Task: estimate the r²SCAN+rVV10 result for one He atom in non-crystalline SiC hydrogenated to 42 at.% H (cell formula Si$_{40}$C$_{44}$H$_{60}$) (transition state at the bottleneck of one cell, ring of 9 Si and 9 C atoms, centered 1.66 Å from the nearest atom of the unperturbed glass, shortest contact He–H 1.94 Å) (remark: the glass is a bond-switching model).
Answer: highest harmonic vibrational wavenumber of the guest in the rigid glass 570 cm⁻¹ and harmonic wavenumber ν̃ of the 2nd highest guest mode in a rigid glass matrix 320 cm⁻¹

Q: What does r²SCAN+rVV10 give for one CO2 molecule in porous organosilicate glass (SiCOH) with two methyl groups to three Si (modelled as Si27C18O45H54) (at one cell's lowest site, centred 2.71 Å from the nearest atom of the undisturbed glass, closest contact O to H 2.76 Å, at rest) (remark: the glass is a bond-switching model)?
A: The rigid-host harmonic frequency ω of guest mode 7 (in descending order of frequency) is 80 cm⁻¹, the rigid-host harmonic frequency ω of guest mode 8 (in descending order of frequency) is 60 cm⁻¹ and the rigid-host harmonic frequency ω of guest mode 9 (in descending order of frequency) is 50 cm⁻¹.

Task: estimate the r²SCAN+rVV10 result for one N2 molecule in borophosphosilicate glass with three B and two P to 14 Si (modelled as Si28B6P4O75) (at one cell's lowest site, centred 3.05 Å from the nearest atom of the undisturbed glass, closest contact N to O 2.91 Å, at rest) (remark: the glass is a bond-switching model).
Answer: highest harmonic vibrational wavenumber of the guest in the rigid glass 2500 cm⁻¹, harmonic wavenumber ν̃ of the 2nd highest guest mode in a rigid glass matrix 150 cm⁻¹, 3rd highest harmonic frequency of the guest (host atoms fixed) 140 cm⁻¹, rigid-host harmonic frequency ω of guest mode 4 (in descending order of frequency) 120 cm⁻¹, rigid-host harmonic frequency ω of guest mode 5 (in descending order of frequency) 110 cm⁻¹ and rigid-host harmonic frequency ω of guest mode 6 (in descending order of frequency) 70 cm⁻¹

Task: estimate the r²SCAN+rVV10 result for one CH4 molecule in amorphous phase of SiO$_{2}$ (transition-state structure in the ring of 9 Si and 9 O forming one cell's limiting constriction, whose centre lies 2.05 Å from the nearest atom of the undistorted network, shortest contact 1.96 Å from guest H to host O) (remark: a learned potential made the glass).
Answer: highest harmonic vibrational wavenumber of the guest in the rigid glass 3290 cm⁻¹, harmonic wavenumber ν̃ of the 2nd highest guest mode in a rigid glass matrix 3210 cm⁻¹, 3rd highest harmonic frequency of the guest (host atoms fixed) 3200 cm⁻¹, rigid-host harmonic frequency ω of guest mode 4 (in descending order of frequency) 3080 cm⁻¹, rigid-host harmonic frequency ω of guest mode 5 (in descending order of frequency) 1600 cm⁻¹ and rigid-host harmonic frequency ω of guest mode 6 (in descending order of frequency) 1560 cm⁻¹

Task: estimate the r²SCAN+rVV10 result for one CO2 molecule in hydrogenated amorphous carbon (a-C:H) with 36% H (modelled as C96H54) (at one cell's bottleneck, in a ring of 17 C atoms, centred 1.46 Å from the nearest atom of the undisturbed glass, closest contact O to H 1.98 Å, at the transition state) (remark: the glass is a bond-switching model; for the intact gas, which may also react with the glass).
Answer: rigid-host harmonic frequency ω of guest mode 7 (in descending order of frequency) 220 cm⁻¹ and rigid-host harmonic frequency ω of guest mode 8 (in descending order of frequency) 200 cm⁻¹

Q: What does r²SCAN+rVV10 give for one CO2 molecule in silicon (amorphous, hydrogenated, 10 at.% H, cell formula H$_{12}$Si$_{108}$) (lowest-energy interstitial site of one cell, centre 2.36 Å from the nearest pristine host atom, shortest contact with the host O···H 2.32 Å, static configuration) (remark: a learned potential made the glass; for the intact gas, which may also react with the glass)?
A: The highest harmonic vibrational wavenumber of the guest in the rigid glass is 2400 cm⁻¹, the harmonic wavenumber ν̃ of the 2nd highest guest mode in a rigid glass matrix is 1350 cm⁻¹, the 3rd highest harmonic frequency of the guest (host atoms fixed) is 610 cm⁻¹, the rigid-host harmonic frequency ω of guest mode 4 (in descending order of frequency) is 600 cm⁻¹, the rigid-host harmonic frequency ω of guest mode 5 (in descending order of frequency) is 150 cm⁻¹ and the rigid-host harmonic frequency ω of guest mode 6 (in descending order of frequency) is 110 cm⁻¹.

Task: estimate the r²SCAN+rVV10 result for one Cl2 molecule in hydrogenated amorphous silicon carbonitride (SiCN:H) with 39% H (modelled as Si36N22C28H54) (at one cell's lowest site, centred 2.69 Å from the nearest atom of the undisturbed glass, closest contact Cl to H 2.37 Å, at rest) (remark: the glass is a bond-switching model; for the intact gas, which may also react with the glass).
Answer: highest harmonic vibrational wavenumber of the guest in the rigid glass 500 cm⁻¹, harmonic wavenumber ν̃ of the 2nd highest guest mode in a rigid glass matrix 110 cm⁻¹, 3rd highest harmonic frequency of the guest (host atoms fixed) 110 cm⁻¹, rigid-host harmonic frequency ω of guest mode 4 (in descending order of frequency) 90 cm⁻¹, rigid-host harmonic frequency ω of guest mode 5 (in descending order of frequency) 70 cm⁻¹ and rigid-host harmonic frequency ω of guest mode 6 (in descending order of frequency) 60 cm⁻¹

Task: estimate the r²SCAN+rVV10 result for one CO2 molecule in a-SiN:H with 20 at.% H (Si$_{44}$N$_{62}$H$_{26}$ model) (lowest-energy interstitial site of one cell, centre 2.26 Å from the nearest pristine host atom, shortest contact with the host O···H 2.23 Å, static configuration) (remark: the glass is a bond-switching model; for the intact gas, which may also react with the glass).
Answer: rigid-host harmonic frequency ω of guest mode 7 (in descending order of frequency) 70 cm⁻¹, rigid-host harmonic frequency ω of guest mode 8 (in descending order of frequency) 60 cm⁻¹ and rigid-host harmonic frequency ω of guest mode 9 (in descending order of frequency) 40 cm⁻¹

Q: What does r²SCAN+rVV10 give for one NH3 molecule in fluorinated silicate glass (SiOF) containing 7 at.% F (Si$_{36}$F$_{8}$O$_{68}$ cell) (transition state at a single cell's bottleneck: centre to nearest atom of the empty glass 2.26 Å, shortest guest–glass separation H···O 2.19 Å) (remark: the glass is a bond-switching model; a lower path may be missing)?
A: The rigid-host harmonic frequency ω of guest mode 7 (in descending order of frequency) is 610 cm⁻¹, the rigid-host harmonic frequency ω of guest mode 8 (in descending order of frequency) is 480 cm⁻¹, the rigid-host harmonic frequency ω of guest mode 9 (in descending order of frequency) is 320 cm⁻¹, the rigid-host harmonic frequency ω of guest mode 10 (in descending order of frequency) is 290 cm⁻¹ and the rigid-host harmonic frequency ω of guest mode 11 (in descending order of frequency) is 240 cm⁻¹.

Task: estimate the r²SCAN+rVV10 result for one H2 molecule in amorphous phase of Al$_{2}$SiO$_{5}$ (lowest-energy interstitial site of one cell, centre 2.57 Å from the nearest pristine host atom, shortest contact with the host H···O 2.38 Å, static configuration) (remark: a learned potential made the glass).
Answer: highest harmonic vibrational wavenumber of the guest in the rigid glass 4360 cm⁻¹, harmonic wavenumber ν̃ of the 2nd highest guest mode in a rigid glass matrix 520 cm⁻¹, 3rd highest harmonic frequency of the guest (host atoms fixed) 450 cm⁻¹, rigid-host harmonic frequency ω of guest mode 4 (in descending order of frequency) 360 cm⁻¹, rigid-host harmonic frequency ω of guest mode 5 (in descending order of frequency) 310 cm⁻¹ and rigid-host harmonic frequency ω of guest mode 6 (in descending order of frequency) 240 cm⁻¹

Task: estimate the r²SCAN+rVV10 result for one Kr atom in amorphous HfSiO4 (at one cell's lowest site, centred 2.59 Å from the nearest atom of the undisturbed glass, closest contact Kr to O 2.82 Å, at rest) (remark: a learned potential made the glass).
Answer: highest harmonic vibrational wavenumber of the guest in the rigid glass 130 cm⁻¹, harmonic wavenumber ν̃ of the 2nd highest guest mode in a rigid glass matrix 70 cm⁻¹ and 3rd highest harmonic frequency of the guest (host atoms fixed) 60 cm⁻¹

Q: What does r²SCAN+rVV10 give for one triplet O2 molecule in amorphous SiO2 with one OH group to six Si (modelled as Si36O75H6) (at one cell's lowest site, centred 2.9 Å from the nearest atom of the undisturbed glass, closest contact O to H 2.89 Å, at rest) (remark: the glass is a bond-switching model; the search can miss sites where the gas takes an electron or reacts)?
A: The highest harmonic vibrational wavenumber of the guest in the rigid glass is 1630 cm⁻¹, the harmonic wavenumber ν̃ of the 2nd highest guest mode in a rigid glass matrix is 110 cm⁻¹, the 3rd highest harmonic frequency of the guest (host atoms fixed) is 100 cm⁻¹, the rigid-host harmonic frequency ω of guest mode 4 (in descending order of frequency) is 70 cm⁻¹, the rigid-host harmonic frequency ω of guest mode 5 (in descending order of frequency) is 50 cm⁻¹ and the rigid-host harmonic frequency ω of guest mode 6 (in descending order of frequency) is 40 cm⁻¹.

Q: What does r²SCAN+rVV10 give for one He atom in amorphous phase of Si$_{3}$N$_{4}$ (transition-state structure in the ring of 5 Si and 5 N forming one cell's limiting constriction, whose centre lies 1.91 Å from the nearest atom of the undistorted network, shortest contact 2.10 Å from guest He to host N) (remark: a learned potential made the glass)?
A: The highest harmonic vibrational wavenumber of the guest in the rigid glass is 840 cm⁻¹ and the harmonic wavenumber ν̃ of the 2nd highest guest mode in a rigid glass matrix is 520 cm⁻¹.

Task: estimate the r²SCAN+rVV10 result for one CH4 molecule in amorphous SiBCN with 8% H (modelled as Si28B24N54C8H10) (at one cell's bottleneck, in a ring of 3 Si, 4 B, 1 C and 6 N atoms, centred 1.37 Å from the nearest atom of the undisturbed glass, closest contact H to H 1.90 Å, at the transition state) (remark: the glass is a bond-switching model; for the intact gas, which may also react with the glass).
Answer: rigid-host harmonic frequency ω of guest mode 13 (in descending order of frequency) 390 cm⁻¹ and rigid-host harmonic frequency ω of guest mode 14 (in descending order of frequency) 320 cm⁻¹

Task: estimate the r²SCAN+rVV10 result for one NO molecule in amorphous silicon oxycarbide with 9% C and no H (modelled as Si42C10O64) (at one cell's bottleneck, in a ring of 10 Si, 1 C and 9 O atoms, centred 2.35 Å from the nearest atom of the undisturbed glass, closest contact N to O 2.46 Å, at the transition state) (remark: the glass is a bond-switching model; the search can miss sites where the gas takes an electron or reacts).
Answer: highest harmonic vibrational wavenumber of the guest in the rigid glass 1950 cm⁻¹, harmonic wavenumber ν̃ of the 2nd highest guest mode in a rigid glass matrix 260 cm⁻¹, 3rd highest harmonic frequency of the guest (host atoms fixed) 220 cm⁻¹, rigid-host harmonic frequency ω of guest mode 4 (in descending order of frequency) 190 cm⁻¹ and rigid-host harmonic frequency ω of guest mode 5 (in descending order of frequency) 110 cm⁻¹

Q: What does r²SCAN+rVV10 give for one Ar atom in OSG (SiCOH) with one methyl group per Si atom (modeled as Si$_{22}$C$_{22}$O$_{33}$H$_{66}$) (transition state at a single cell's bottleneck: centre to nearest atom of the empty glass 1.81 Å, shortest guest–glass separation Ar···H 2.67 Å) (remark: the glass is a bond-switching model; the top is approximate, as no saddle converged)?
A: The highest harmonic vibrational wavenumber of the guest in the rigid glass is 140 cm⁻¹ and the harmonic wavenumber ν̃ of the 2nd highest guest mode in a rigid glass matrix is 90 cm⁻¹.

Q: What does r²SCAN+rVV10 give for one CH4 molecule in methylated silica glass (SiCOH) with three Si atoms per methyl group (simulation cell Si$_{30}$C$_{10}$O$_{55}$H$_{30}$) (at the transition state in the bottleneck of one cell, centered 1.16 Å from the nearest atom of the unperturbed glass, shortest contact H···H 2.15 Å) (remark: the glass is a bond-switching model)?
A: The rigid-host harmonic frequency ω of guest mode 13 (in descending order of frequency) is 190 cm⁻¹ and the rigid-host harmonic frequency ω of guest mode 14 (in descending order of frequency) is 150 cm⁻¹.

Q: What does r²SCAN+rVV10 give for one CO2 molecule in amorphous Si4O5N2 (at one cell's bottleneck, in a ring of 8 Si, 4 N and 4 O atoms, centred 1.93 Å from the nearest atom of the undisturbed glass, closest contact C to O 2.29 Å, at the transition state) (remark: a learned potential made the glass; for the intact gas, which may also react with the glass)?
A: The rigid-host harmonic frequency ω of guest mode 7 (in descending order of frequency) is 300 cm⁻¹ and the rigid-host harmonic frequency ω of guest mode 8 (in descending order of frequency) is 180 cm⁻¹.

Q: What does r²SCAN+rVV10 give for one CH4 molecule in phosphosilicate glass (PSG) with P:Si = 1:8 (Si$_{32}$P$_{4}$O$_{74}$ model) (saddle point at the diffusion bottleneck in one simulation cell, ring of 9 Si + 1 P + 10 O, center 2.23 Å from the nearest unperturbed host atom, closest contact d(H–O) = 2.01 Å) (remark: the glass is a bond-switching model)?
A: The rigid-host harmonic frequency ω of guest mode 13 (in descending order of frequency) is 370 cm⁻¹ and the rigid-host harmonic frequency ω of guest mode 14 (in descending order of frequency) is 260 cm⁻¹.

Q: What does r²SCAN+rVV10 give for one CO2 molecule in organosilicate glass (SiCOH) with CH2 as a quarter of its bridges (modelled as Si32C16O48H32) (at one cell's lowest site, centred 2.7 Å from the nearest atom of the undisturbed glass, closest contact O to H 2.53 Å, at rest) (remark: the glass is a bond-switching model)?
A: The rigid-host harmonic frequency ω of guest mode 7 (in descending order of frequency) is 80 cm⁻¹ and the rigid-host harmonic frequency ω of guest mode 8 (in descending order of frequency) is 50 cm⁻¹.

Task: estimate the r²SCAN+rVV10 result for one H2O molecule in amorphous SiOCN with 11 at.% H (Si$_{40}$O$_{40}$N$_{18}$C$_{10}$H$_{14}$ model) (transition state at the bottleneck of one simulation cell, in a ring of 10 Si, 3 C, 2 N and 5 O atoms, centered 2.29 Å from the nearest atom of the unperturbed glass, shortest contact H–O 1.59 Å) (remark: the glass is a bond-switching model; for the intact gas, which may also react with the glass).
Answer: rigid-host harmonic frequency ω of guest mode 7 (in descending order of frequency) 340 cm⁻¹ and rigid-host harmonic frequency ω of guest mode 8 (in descending order of frequency) 160 cm⁻¹

Task: estimate the r²SCAN+rVV10 result for one Kr atom in amorphous phase of Si$_{2}$N$_{2}$O (at one cell's bottleneck, in a ring of 5 Si, 4 N and 1 O atoms, centred 2.04 Å from the nearest atom of the undisturbed glass, closest contact Kr to Si 2.46 Å, at the transition state) (remark: a learned potential made the glass).
Answer: highest harmonic vibrational wavenumber of the guest in the rigid glass 280 cm⁻¹ and harmonic wavenumber ν̃ of the 2nd highest guest mode in a rigid glass matrix 230 cm⁻¹